Simulation summary

According to PET-OMat-S (machine-learned potential), Ir at the Ga position (Ir(Ga)) in zincblende GaN (substitution level 1/16) has an energy of substitution of 5.27 eV.
According to r2SCAN+rVV10, a neutral vacancy on the Pd sublattice (V(Pd)) in CaIn5Pd (P4/mmm, No. 123) (supercell size: 28 atoms) has a density of states N(E) averaged over approximately EF ± 0.4 eV of 0.347 states/eV per atom.